First-principles data

According to r2SCAN+rVV10, the band of the bend of OH bonded to Hf and Si (one mode per cell) at the reacting site before the step O-HfBr3* + H2S → O-HfBr2(SH)* + HBr (earlier: HfBr4 binds at O-H and loses Br as HBr) on hydroxylated α-cristobalite SiO2(101) (single silanols, 4.9 OH/nm²) (1.6 nm² cell) (remark: such values missed their lab check in r2SCAN+rVV10) has a ν̃_harm of 1145 cm^-1 and a harmonic vibrational frequency upon H-to-D isotopic substitution of 872 cm^-1.

At the r2SCAN+rVV10 level, the band of the O-H stretch of weakly hydrogen-bonded OH bonded to Si (one mode per cell) at the reacting site after the step O-H* + MoO2Cl2 → O-MoO2Cl* + HCl on OH-terminated Si(111) (one OH per surface Si atom) (1.2 nm² cell) (remark: an idealized termination; the product may have lower forms) shows a ν̃_harm of 3742 cm^-1 and a harmonic vibrational frequency upon H-to-D isotopic substitution of 2725 cm^-1.

According to PBEsol at r2SCAN's lattice, the C-C pair (C_{O}–C_{O}) in ferroelectric orthorhombic HfO2 (charge -2, at a 3-fold site of O and a 4-fold site of O, C1 symmetry, local vibrational mode: the highest of 2, mainly a stretch of C-C) (remark: its lab check passed, but had no case like this) has a ν_harm of 1014 cm^-1.

At the RPBE at r2SCAN's lattice level, the Ga-H pair (Ga_{As}–H_{i}) in cubic GaAs (charge -1, Cs symmetry, local vibrational mode: the 2nd highest of 3) (remark: the cell may be too small) shows a harmonic frequency calculated in the 64-atom host supercell with one k-point of 1038 cm^-1.

According to rev-vdW-DF2, the band of the skeletal bend at CH bonded to two C and Pt (mixed with the symmetric Pt-C stretch of CH3 bonded to Pt; the higher in wavenumber of 2 such; one mode per cell) at the reacting site after the step Pt(MeCp)Me3 → Pt(MeCp)Me2* + Me* on Ru(0001), with a quarter layer of O in hcp hollows (2×2) (1.0 nm² cell) (remark: such values missed their lab check in r2SCAN+rVV10; the product may have lower forms) has a ν̃_harm of 535 cm^-1.

According to DFT-PBEsol, the band of the antisymmetric Ru-C stretch of C bonded to O and Ru (mixed with the skeletal bend at C bonded to three C and Ru; the higher in wavenumber of 2 such; one mode per cell) at the reacting site after the step Ru(dmbd)(CO)3 → Ru(dmbd)(CO)2* + CO (dmbd = 2,3-dimethylbutadiene) on hydroxylated α-Al2O3(0001), with 15.3 bridging OH per nm² (1.4 nm² cell) (remark: such values missed their lab check in r2SCAN+rVV10; the product may have lower forms) has a ν̃_harm of 496 cm^-1.

According to r2SCAN+rVV10, the band of the rock of CH2 bonded to C and N (mixed with the rock of CH3 bonded to C; one mode per cell) at the reacting site after the step Ge-H* + Hf(NEtMe)4 → Ge-NEtMe* + HfH(NEtMe)3 on Ge(100)-(2×1), with one H on each dimer atom (1.3 nm² cell) (remark: the product may have lower forms) has a ν̃_harm of 802 cm^-1 and a harmonic vibrational frequency upon H-to-D isotopic substitution of 594 cm^-1.

According to r2SCAN+rVV10, the band of the symmetric N-H stretch of weakly hydrogen-bonded NH2 bonded to Hf and Si (one mode per cell) at the reacting site before the step N-HfCl3* + N2H4 → N-HfCl2(NHNH2)* + HCl (earlier: HfCl4 binds at N-H and loses Cl as HCl) on β-Si3N4(0001) (NH2: 6.0 nm⁻², NH: 6.0 nm⁻²) (1.5 nm² cell) (remark: such values missed their lab check in r2SCAN+rVV10) has a ν̃_harm of 3458 cm^-1 and a harmonic vibrational frequency upon H-to-D isotopic substitution of 2501 cm^-1.